DFT results

Task: estimate the r²SCAN+rVV10 result for NiSnSeS2 in C2/m.
Answer: mean distance from the Ni site to its 4 nearest neighbours 2.281 Å

Q: What does BEEF-vdW give for orthorhombic MgY2O4 in No. 74 (remark: doubtful)?
A: The hole mass (harmonic mean over directions) is 2.162 m_e.

Q: What does r²SCAN give for tetragonal TiZr2Zn3 in No. 123?
A: The formation energy is -0.29 eV/atom.

Q: What does LDA give for tetragonal Li2MgPbSe4 in No. 82 (remark: doubtful)?
A: The mean electron effective mass is 0.24 m_e.

Q: What does MS1 give for monoclinic Nb3Si5As in No. 5?
A: The theoretical band gap is 0.00 eV.

Q: What does r²SCAN+rVV10 give for ZrMoSe3Te in P3m1 (-1% biaxial strain in the (0001) plane)?
A: The lowest optical phonon at the zone centre (negative if imaginary) is 19.82 cm⁻¹.

Q: What does r²SCAN give for orthorhombic Ca4MgTe5 in No. 71?
A: The lattice constant a is 4.441 Å, the lattice constant b is 6.329 Å, the lattice constant c is 22.26 Å, the density is 4.368 g/cm³, the mean distance to the nearest neighbour is 3.113 Å and the shortest distance from Mg to its first shell of neighbours is 3.028 Å.

Q: What does GGA-PBEsol give for hexagonal TiNbAlC in No. 187?
A: The volume is 13.9 Å³/atom.